Computed values

Within r2SCAN+rVV10, a bilayer with tungsten sulfoselenide on top of tin diselenide is found to have a binding energy of 15.1 meV/Å², a spacing of 3.41 Å and an interface dipole of 0.0146 eV.

Within r2SCAN+rVV10, an orthorhombic distrontium germanide (001)/orthorhombic RuGa2 (010) stack is found to have a work of separation of 2.03 J/m², a shortest distance across of 2.57 Å and an interface dipole of -2.57 eV.

Within r2SCAN+rVV10, a tetragonal Zr2Ni (101)/WC-type molybdenum phosphide (10-11) stack is found to have a work of separation of 4.14 J/m², a shortest distance across of 2.52 Å and a contact potential of -0.836 eV.

N8Ti3Y5 in R-3m, No. 166 was studied in r2SCAN, where its strain at the best match to 4H-SiC(0001) that keeps its symmetry equals 5.9 %, its smallest cell that fits 4H-SiC(0001) within 2% equals 246 Å², its strain at the best simple match to 4H-SiC(0001) that keeps its symmetry equals 5.9 % and its strain at the best simple match to 4H-SiC(0001) equals 5.9 %.

Within r2SCAN+rVV10, a cubic barium selenide (100)/rhombohedral sodium lutetium sulfide (0001) stack is found to have a work of separation of 0.400 J/m², a shortest distance across of 2.79 Å and an interface dipole of 1.25 eV.

Within r2SCAN+rVV10, a cubic xenon (111)/trigonal GST (0001) stack is found to have a work of separation of 0.179 J/m², a shortest distance across of 4.35 Å and an interface dipole of -0.137 eV.

Within r2SCAN+rVV10 with HSE06 band edges, orthorhombic molybdenum trioxide (100)/monoclinic vanadium pentoxide (001) is found to have a valence offset (film less substrate) of 0.299 eV and a conduction offset (film less substrate) of 0.669 eV.

rhombohedral RbTbSe2 (11-20)/cubic barium stannate (100) was studied in r2SCAN+rVV10 with HSE06 band edges (remark: 4f levels left out), where its valence offset (film less substrate) equals 1.93 eV and its conduction offset (film less substrate) equals 1.88 eV.

Within r2SCAN+rVV10, a monoclinic scandium niobate (010)/orthorhombic Ge2ON2 (010) stack is found to have a work of separation of 2.10 J/m², a shortest distance across of 1.85 Å and an interface dipole of -1.54 eV.

Within r2SCAN+rVV10, an orthorhombic Zr3AlN (010)/bcc lithium (110) stack is found to have a work of separation of 2.16 J/m², a shortest distance across of 2.58 Å and a contact potential of 0.886 eV.

Within r2SCAN, the hafnium oxide–Hf3Bi interface (remark: a learned potential made the glass; this method failed a lab check: effective work function on HfO₂) is found to have an effective work function of 3.39 eV.

Within r2SCAN+rVV10 with HSE06 band edges, Pm-3m YAg(110) on Pnma ScAlO3(001) (remark: this method failed a lab check: a barrier's change between two metals on one substrate) is found to have an electron barrier of 2.09 eV and a hole barrier of 4.44 eV.

Within HSE06 + SOC, Ga0.5625In0.4375Sb/In0.125Al0.8125Ga0.0625Sb grown on GaSb(001) is found to have an electron barrier from the first layer into the second of 0.554 eV, a hole barrier from the first layer into the second of 0.438 eV, a calculated first layer's gap of 0.326 eV and a calculated second layer's gap of 1.32 eV.

orthorhombic TcP3 (100)/orthorhombic AlGaN2 (010) [wurtzite (10-10)], lattice match 3 was studied in r2SCAN+rVV10 with HSE06 band edges, where its valence offset (film less substrate) equals 1.92 eV and its conduction offset (film less substrate) equals -1.52 eV.

a hafnium disilicide/indium phosphide (100) Schottky junction was studied in r2SCAN with HSE06 band edges (remark: this method failed a lab check: a barrier's change between two contacts on one III–V crystal; this method failed a lab check: a barrier's change between two nitrides or other such compounds on Si or Ge), where its electron barrier equals 0.377 eV and its hole barrier equals 0.959 eV.

monoclinic ScAl3N4 (010) [wurtzite (11-20)]/hexagonal copper scandium oxide (10-10) was studied in r2SCAN+rVV10 with HSE06 band edges, where its valence offset (film less substrate) equals -0.440 eV and its conduction offset (film less substrate) equals 0.948 eV.